Simulation summary

With r²SCAN, we obtain for tetragonal Bi2Sr5OSe in #123 an electron effective mass of 0.25 electron masses.
With SOGGA, we obtain for Li2RaGeSe4 in I-42m an electron effective mass of 0.38 electron masses.
Calculations on orthorhombic C6H6N2O2 in #33 (at 2 GPa) with r2SCAN+D3(BJ) (remark: doubtful: two programs disagree under rVV10) yield an electron effective mass of 2.63 electron masses.
With GGA-PBEsol, we obtain for monoclinic Nb4CdCaO12 in #12 (-1% uniaxial strain along [010]) an electron effective mass of 1.42 electron masses.